DFT results

- Fe3Te4 [No. 148]: LDA density of states within about 0.4 eV of the Fermi energy 0.863 states/eV per atom, spin polarization around the Fermi energy 5.61 %, largest on-site spin moment 1.857 μ_B